Calculated properties

Crystal & Symmetry & Case & Theory & Remark & Result \\
\hline
gas-phase reaction TiF2Cl2 → TiFCl2 + F & - & - & a collision-limit estimate on ωB97M-V//PBE0-D3(BJ) & not checked against measurements & log10 of an upper bound on the high-pressure rate constant in s⁻¹ (200 °C) -39.5; log10 of an upper bound on the high-pressure rate constant in s⁻¹ (300 °C) -29.6; log10 of an upper bound on the high-pressure rate constant in s⁻¹ (400 °C) -22.6 \\
free-standing ZrO2 slab (parent phase: cubic Fm-3m, orientation: (110), cation layers: 8) & - & with 3 H2O taken up on each face per 36 Å² cell & r²SCAN+rVV10 & not checked against measurements; the film left that phase as it relaxed, and what it became depends on the search & excess stress per face along the cell's 5.08 Å edge (positive if tensile) -1.85 N/m; excess stress per face perpendicular to the cell's 5.08 Å edge (positive if tensile) -0.96 N/m; magnitude of the shear excess stress per face along the cell's 5.08 Å edge 0.02 N/m \\
amorphous InGaZnO4 & - & Ga atom (bonded to 4 O; 3.05 Å from the defect) at an O vacancy holding one H (charge -1; as H on metal; the missing O was bonded to 3 In and 1 Ga; nearest metals Ga at 2.0 Å, Ga at 2.2 Å, In at 2.3 Å, In at 2.3 Å and In at 2.9 Å) & LAK on r²SCAN geometries & such values missed their lab check; a learned potential made the glass; metals trap two of the electrons, and in HSE06 such forms are almost never as stable as charge +1; includes a lasting rearrangement of the glass; the sign means little, as η is near 1 & quadrupole coupling C_Q of ⁷¹Ga -11.6 MHz \\
monoclinic hafnium dioxide & No. 14 & In_Hf-Vac_O, charge +2, spin 1/2, on the O site with 3 Hf at a mean 2.08 Å, about C1 symmetry, nucleus: Hf with 7 O at 2.04 to 2.27 Å, 2.27 Å from the atom with the most spin & HSE06 & the isotropic part lacks core polarization & principal ¹⁷⁷Hf hyperfine value (smallest in size) -16.1 MHz; principal ¹⁷⁷Hf hyperfine value (middle in size) -16.8 MHz; principal ¹⁷⁷Hf hyperfine value (largest in size) -18.6 MHz \\
neutral Kr atom interacting with a neutral Ru atom in vacuum & - & lowest electronic state found, head-on collision, by centre-of-mass energy & scalar-relativistic ωB97M-V & not checked against measurements & distance of closest approach (at 1000 eV) 0.647 Å; distance of closest approach (at 3000 eV) 0.4639 Å \\
an O vacancy with added S near the interface of amorphous Al2O3 on amorphous InGaZnO4 & - & 0.6 Å into the amorphous Al2O3 from interface 1 & HISS & one site in one model; a lower structure may be missing; includes a wider rearrangement of the stack; not checked against measurements & binding energy (positive if bound) relative to a free S atom (charge +2 before and after) 0.73 eV \\
NiAl(110) (clean surface) & - & surface Al atom (bonded to 6 Ni and 3 Al, and to Cl of the adsorbate; 0.1 Å above the adsorbate-free surface's top heavy atom; one of 4 alike) beside intact adsorbed TiCl4, coverage 1.08 per nm² & r²SCAN ΔSCF on r²SCAN+rVV10 geometries & its lab check passed, but had no case like this & core-level Al 2p3/2 binding-energy shift (relative to the substrate's own line) 0.41 eV; initial-state part of the Al 2p3/2 shift (relative to the substrate's own line) 0.54 eV; final-state (screening) part of the Al 2p3/2 shift (relative to the substrate's own line) -0.13 eV \\
β-trisilicon tetranitride & - & P_Si-P_Si, charge -2, C1 symmetry & RPBE at r²SCAN's lattice & further local modes may be missing & bond length P-N (the shortest at the defect) 1.544 Å \\
α-cristobalite SiO2(101) with 4.9 NH2 per nm² & - & band of the symmetric N-H stretch of weakly hydrogen-bonded NH2 bonded to Si (the lower in wavenumber of 2 such; one mode per cell) at the reacting site before the step N-H* + Hf(NEtMe)4 → N-Hf(NEtMe)3* + HNEtMe, 1.6 nm² cell & rev-vdW-DF2 & not checked against measurements; one of several forms of this termination & infrared intensity (per cell, field normal to the surface) 4.2 km/mol \\
Mg-substituted m-phase ZrO2 (P21/c) with a Mg cation fraction of 3.12% and a compensating O-vacancy fraction of 1.56% & - & clamped to the polar phase's (001) plane at -1% biaxial strain, in its own lowest orientation, one quasi-random Zr31MgO63 cell & r²SCAN+rVV10 & not checked against measurements & mean static permittivity (at fixed strain) 18.7; static permittivity normal to the film (at fixed strain, with its long axis along the film's normal and its twofold axis in the film's plane) 16.0; mean optical permittivity 4.83; lowest principal static permittivity (at fixed strain) 15.8; middle principal static permittivity (at fixed strain) 20.0; highest principal static permittivity (at fixed strain) 20.4 \\
ferroelectric Pca21-phase HfO2 with uncompensated V_O (6.25% of O sites) & - & stress-free, Hf32O60 cell, uniform polarization reversal through the tetragonal structure & PBEsol & the same calculation in r2SCAN+rVV10 missed its lab check; real films switch at far lower fields & intrinsic coercive field from the path's steepest slope (forward) 17.2 MV/cm; intrinsic coercive field from the path's steepest slope (backward) 17.2 MV/cm \\
otherwise clean GaAs(001)-c(4×4)α & - & reaction C2H5* → H* + C2H4(g) (β-hydride elimination; the group's β H atom goes to a surface Ga atom that is two bonds from its site) at the two atoms of one dimer (Ga-C2H5 and bare As), the dimer is the middle one of its block, 1.28 nm² cell & HSE06-D3(BJ)//r²SCAN+rVV10 & not checked against measurements; a lower path may exist; its electronic state is in doubt & activation barrier 1.77 eV; overall barrier (largest rise from any state to a later one, desorption included) 1.85 eV \\